DFT results

| crystal | symmetry | system | functional | remark | result |
|---|---|---|---|---|---|
| wurtzite BeO | P6_3mc | Ti interstitial defect, at the lowest point of the migration energy curve | r²SCAN | the supercell may bias an open shell's anisotropy; not checked against measurements | P_min (q = +2, E_F at VBM), lowest principal value of the elastic dipole tensor P_ij (P > 0 for expansion) 24.6 eV; middle eigenvalue of the elastic dipole tensor, charge state +2, E_F at the valence band maximum (positive for lattice expansion) 24.8 eV; largest principal value of the elastic dipole tensor in charge state +2 with the Fermi level at the VBM (positive for lattice expansion) 32.6 eV |
| zircon-type HfSiO4 | - | pair made of antisite Si on the Hf sublattice and a substitutional N impurity at the O site, energetically preferred configuration in each charge state | HSE | not checked against measurements | P_min (q = -1, E_F at VBM), lowest principal value of the elastic dipole tensor P_ij (P > 0 for expansion) -15.2 eV; middle eigenvalue of the elastic dipole tensor, charge state -1, E_F at the valence band maximum (positive for lattice expansion) -5.8 eV; largest principal value of the elastic dipole tensor in charge state -1 with the Fermi level at the VBM (positive for lattice expansion) 7.7 eV |
| monoclinic HfO2 | P2_1/c | pair made of a substitutional Nb impurity at the Hf site and a substitutional Ca impurity at the Hf site, energetically preferred configuration in each charge state | HSE | the supercell may bias an open shell's anisotropy; not checked against measurements | P_min (q = -2, E_F at VBM), lowest principal value of the elastic dipole tensor P_ij (P > 0 for expansion) 3.3 eV; middle eigenvalue of the elastic dipole tensor, charge state -2, E_F at the valence band maximum (positive for lattice expansion) 7.1 eV; largest principal value of the elastic dipole tensor in charge state -2 with the Fermi level at the VBM (positive for lattice expansion) 15.2 eV |
| α-Al2O3 | R-3c | pair made of a substitutional Zr impurity at the Al site and a substitutional Zr impurity at the Al site, energetically preferred configuration in each charge state | r²SCAN | the supercell may bias an open shell's anisotropy; not checked against measurements | P_min (q = +1, E_F at VBM), lowest principal value of the elastic dipole tensor P_ij (P > 0 for expansion) 33.0 eV; middle eigenvalue of the elastic dipole tensor, charge state +1, E_F at the valence band maximum (positive for lattice expansion) 37.4 eV; largest principal value of the elastic dipole tensor in charge state +1 with the Fermi level at the VBM (positive for lattice expansion) 37.4 eV |
| monoclinic ZrO2 | P2_1/c | pair made of a substitutional Ta impurity at the Zr site and a substitutional Al impurity at the Zr site, energetically preferred configuration in each charge state | DD-r2SCAN | not checked against measurements | algebraically smallest eigenvalue of P_ij, the elastic dipole tensor, in the 0 charge state (positive if the crystal expands) -21.4 eV; P_2 (q = 0), elastic dipole tensor eigenvalue with P_1 ≤ P_2 ≤ P_3 (positive for expansion) -13.0 eV; highest principal component of the elastic dipole tensor, P_max (charge state 0, positive for expansion of the host) -6.4 eV |
| C | Fd-3m | pair made of a Be substitutional and an Al substitutional, energetically preferred configuration in each charge state | DD-r2SCAN | - | P_min (q = +1, E_F at VBM), lowest principal value of the elastic dipole tensor P_ij (P > 0 for expansion) 11.6 eV; middle eigenvalue of the elastic dipole tensor, charge state +1, E_F at the valence band maximum (positive for lattice expansion) 35.3 eV; largest principal value of the elastic dipole tensor in charge state +1 with the Fermi level at the VBM (positive for lattice expansion) 35.3 eV |
| InP | - | pair made of antisite P on the In sublattice and a substitutional Mg impurity at the In site, energetically preferred configuration in each charge state | HSE | - | P_min (q = -1, E_F at VBM), lowest principal value of the elastic dipole tensor P_ij (P > 0 for expansion) -9.8 eV; middle eigenvalue of the elastic dipole tensor, charge state -1, E_F at the valence band maximum (positive for lattice expansion) -9.4 eV; largest principal value of the elastic dipole tensor in charge state -1 with the Fermi level at the VBM (positive for lattice expansion) -0.1 eV |
| GaAs | - | pair made of a substitutional Si impurity at the As site and a substitutional Si impurity at the As site, energetically preferred configuration in each charge state | HSE | - | algebraically smallest eigenvalue of P_ij, the elastic dipole tensor, in the 0 charge state (positive if the crystal expands) -9.5 eV; P_2 (q = 0), elastic dipole tensor eigenvalue with P_1 ≤ P_2 ≤ P_3 (positive for expansion) 3.1 eV; highest principal component of the elastic dipole tensor, P_max (charge state 0, positive for expansion of the host) 4.3 eV |
| ordered Hf0.5Zr0.5O2 | Pc | pair made of a Zr vacancy and a substitutional Ta impurity at the Hf site, atomically ordered alloy, global-minimum geometry for each charge state q | r²SCAN | not checked against measurements | P_min (q = -3, E_F at VBM), lowest principal value of the elastic dipole tensor P_ij (P > 0 for expansion) 0.0 eV; middle eigenvalue of the elastic dipole tensor, charge state -3, E_F at the valence band maximum (positive for lattice expansion) 11.2 eV; largest principal value of the elastic dipole tensor in charge state -3 with the Fermi level at the VBM (positive for lattice expansion) 13.0 eV |
| alpha-quartz SiO2 | P3221 | Al on Si's site next to B on Si's site, in its lowest form at each charge | r²SCAN | the supercell may bias an open shell's anisotropy; not checked against measurements | P_min (q = -1, E_F at VBM), lowest principal value of the elastic dipole tensor P_ij (P > 0 for expansion) -4.5 eV; middle eigenvalue of the elastic dipole tensor, charge state -1, E_F at the valence band maximum (positive for lattice expansion) -0.9 eV; largest principal value of the elastic dipole tensor in charge state -1 with the Fermi level at the VBM (positive for lattice expansion) 3.5 eV |
| 4H-SiC | P63mc | Nb on Si's site, in its lowest form at each charge | HSE | not checked against measurements | P_min (q = -1, E_F at VBM), lowest principal value of the elastic dipole tensor P_ij (P > 0 for expansion) 9.4 eV; middle eigenvalue of the elastic dipole tensor, charge state -1, E_F at the valence band maximum (positive for lattice expansion) 16.2 eV; largest principal value of the elastic dipole tensor in charge state -1 with the Fermi level at the VBM (positive for lattice expansion) 16.2 eV |
| sinoite (Si2N2O) | - | pair made of a N vacancy and a substitutional C impurity at the N site, energetically preferred configuration in each charge state | HSE | the supercell may bias an open shell's anisotropy; not checked against measurements | P_min (q = -1, E_F at VBM), lowest principal value of the elastic dipole tensor P_ij (P > 0 for expansion) -10.6 eV; middle eigenvalue of the elastic dipole tensor, charge state -1, E_F at the valence band maximum (positive for lattice expansion) 4.1 eV; largest principal value of the elastic dipole tensor in charge state -1 with the Fermi level at the VBM (positive for lattice expansion) 16.0 eV |
| cubic Y2O3 | Ia-3 | Ti on Y's site, in its lowest form at each charge | r²SCAN | the supercell may bias an open shell's anisotropy; not checked against measurements | P_min (q = -1, E_F at VBM), lowest principal value of the elastic dipole tensor P_ij (P > 0 for expansion) -4.4 eV; middle eigenvalue of the elastic dipole tensor, charge state -1, E_F at the valence band maximum (positive for lattice expansion) -4.4 eV; largest principal value of the elastic dipole tensor in charge state -1 with the Fermi level at the VBM (positive for lattice expansion) -2.9 eV |
| beta-Ga2O3 | - | pair made of a substitutional Zn impurity at the Ga site and a substitutional Fe impurity at the Ga site, energetically preferred configuration in each charge state | DD-r2SCAN | the supercell may bias an open shell's anisotropy; not checked against measurements | P_min (q = -1, E_F at VBM), lowest principal value of the elastic dipole tensor P_ij (P > 0 for expansion) 5.3 eV; middle eigenvalue of the elastic dipole tensor, charge state -1, E_F at the valence band maximum (positive for lattice expansion) 5.9 eV; largest principal value of the elastic dipole tensor in charge state -1 with the Fermi level at the VBM (positive for lattice expansion) 6.4 eV |
| Cu2O | Pn-3m | pair made of a substitutional Zn impurity at the Cu site and a substitutional Zn impurity at the Cu site, energetically preferred configuration in each charge state | HSEsol | the pair may not be bound; not checked against measurements | P_min (q = +2, E_F at VBM), lowest principal value of the elastic dipole tensor P_ij (P > 0 for expansion) 2.8 eV; middle eigenvalue of the elastic dipole tensor, charge state +2, E_F at the valence band maximum (positive for lattice expansion) 2.8 eV; largest principal value of the elastic dipole tensor in charge state +2 with the Fermi level at the VBM (positive for lattice expansion) 3.8 eV |
| CaF2 | Fm-3m | interstitial In, in the lowest form on its migration path | r²SCAN | depends on the cell's size; a rival form or path lies close; not checked against measurements | P_min (q = +1, E_F at VBM), lowest principal value of the elastic dipole tensor P_ij (P > 0 for expansion) 16.5 eV; middle eigenvalue of the elastic dipole tensor, charge state +1, E_F at the valence band maximum (positive for lattice expansion) 16.5 eV; largest principal value of the elastic dipole tensor in charge state +1 with the Fermi level at the VBM (positive for lattice expansion) 18.8 eV |